DFT results

1. orthorhombic Ti₃CAs (Cmcm): PET-MAD-S 1.6 (machine-learned potential) G_H 101.3 GPa, E_Hill 246.6 GPa, ω_max(Γ) of the simulation cell 642.9 cm⁻¹, ν_VRH 0.217, longitudinal sound velocity v_l (polycrystalline) 7.090 km/s, shear sound speed (polycrystalline) 4.260 km/s
2. tetragonal AlCu₃Ni₄ (I4/mmm): EAM (force field) (remark: doubtful: it relaxed to a cell whose proportions differ from the given one's by over 8%) G_H 52.31 GPa, E_Hill 135.4 GPa, elastic constant C11 152.9 GPa, elastic constant C12 93.20 GPa, elastic constant C13 89.64 GPa, elastic constant C33 139.6 GPa
3. triclinic PtPdTa₈ (P1̄): PET-MAD-S 1.6 (machine-learned potential) G_H 66.77 GPa, E_Hill 177.6 GPa, ω_max(Γ) of the simulation cell 169.7 cm⁻¹, formation energy referenced to the I4/m phases of Ta₄Pt and Ta₄Pd -3.424 meV per atom, ν_VRH 0.330, longitudinal sound velocity v_l (polycrystalline) 3.970 km/s
4. tetragonal BiAg₄Mg₄Sb₃ (I4mm): MACE-MPA-0 (machine-learned potential) G_H 13.23 GPa, E_Hill 36.51 GPa, ω_max(Γ) of the simulation cell 198.4 cm⁻¹, formation energy referenced to the P4/nmm phases of MgAgBi and MgAgSb 4.966 meV per atom, ν_VRH 0.380, longitudinal sound velocity v_l (polycrystalline) 3.199 km/s
5. monoclinic ordered Mg₀.₁₂₅Cd₀.₂₅Zn₀.₆₂₅O (Pm): SevenNet-l3i5 (machine-learned potential) G_H 32.05 GPa, E_Hill 88.21 GPa, ω_max(Γ) of the simulation cell 548.6 cm⁻¹, formation energy referenced to the Pm phases of Mg₃Zn₅O₈ and Cd₃Zn₅O₈ -6.262 meV per atom, ν_VRH 0.376, longitudinal sound velocity v_l (polycrystalline) 5.447 km/s
6. tetragonal Fr₃Sb (I4/mmm): PBEsol G_H 4.74 GPa, E_Hill 12.53 GPa, ν_VRH 0.321, longitudinal sound velocity v_l (polycrystalline) 1.643 km/s, shear sound speed (polycrystalline) 0.843 km/s, Debye temperature from elastic constants 76.73 K
7. rhombohedral CrKSeTe (R3m): SevenNet-0 (machine-learned potential) G_H 17.81 GPa, E_Hill 46.25 GPa, elastic constant C11 64.75 GPa, elastic constant C12 29.78 GPa, elastic constant C13 23.01 GPa, elastic constant C33 63.56 GPa
8. orthorhombic CuAg₂Co (Pmm2): PET-OMat-S (machine-learned potential) G_H 31.51 GPa, E_Hill 86.47 GPa, ν_VRH 0.372
9. cubic Co₁₆WNb₇ (P4̄3m): SevenNet-l3i5 (machine-learned potential) G_H 64.70 GPa, E_Hill 176.7 GPa, ω_max(Γ) of the simulation cell 330.6 cm⁻¹, ν_VRH 0.365, longitudinal sound velocity v_l (polycrystalline) 5.613 km/s, shear sound speed (polycrystalline) 2.587 km/s
10. monoclinic Ba₄H₄Se₄I₃Br (Cm): PET-OMat-S (machine-learned potential) G_H 4.62 GPa, E_Hill 12.50 GPa, ω_max(Γ) of the simulation cell 2361 cm⁻¹, formation energy referenced to the P63mc phases of BaHSeI and BaHSeBr 2.217 meV per atom, ν_VRH 0.352, longitudinal sound velocity v_l (polycrystalline) 2.303 km/s
11. BiAlTe3 (P21/m): PET-OMat-S (machine-learned potential) G_H 4.69 GPa, E_Hill 12.64 GPa, ν_VRH 0.348, longitudinal sound velocity v_l (polycrystalline) 1.964 km/s, shear sound speed (polycrystalline) 0.948 km/s, Debye temperature from elastic constants 93.23 K
12. BaAg2GaSn (P4/nmm): PET-MAD-S 1.6 (machine-learned potential) G_H 21.18 GPa, E_Hill 56.04 GPa, elastic constant C11 84.57 GPa, elastic constant C12 25.24 GPa, elastic constant C13 45.30 GPa, elastic constant C33 76.28 GPa
13. Hf2TaMoSi2 (Pmn21): PET-OMAD-S (machine-learned potential) G_H 105.0 GPa, E_Hill 261.2 GPa, ν_VRH 0.243, longitudinal sound velocity v_l (polycrystalline) 5.204 km/s, shear sound speed (polycrystalline) 3.031 km/s, Debye temperature from elastic constants 391.6 K
14. full-Heusler Ru₂TiSi: vdW-DF2 G_H 106.4 GPa, E_Hill 272.0 GPa, elastic constant C11 378.8 GPa, elastic constant C12 117.0 GPa, elastic constant C44 92.64 GPa, ν_VRH 0.278
15. monoclinic InTlK₄Cl₆ (C2/m): HSE06 G_H 8.43 GPa, E_Hill 21.83 GPa, formation energy referenced to the Immm phases of K₂TlCl₃ and K₂InCl₃ -0.006 meV per atom, ν_VRH 0.295, longitudinal sound velocity v_l (polycrystalline) 3.153 km/s, shear sound speed (polycrystalline) 1.701 km/s
16. rhombohedral Sn₂VNb₄ (R3̄m): SevenNet-0 (machine-learned potential) G_H 25.52 GPa, E_Hill 72.16 GPa, elastic constant C11 169.2 GPa, elastic constant C12 121.9 GPa, elastic constant C13 115.1 GPa, elastic constant C33 217.6 GPa